We ran r2SCAN on YZr2Rh (space group P4mm, tetragonal) and found that its L* is 80, its colour parameter a* is 3, its CIE b* is 5 and its chroma in the CIE L*a*b* colour space is 6.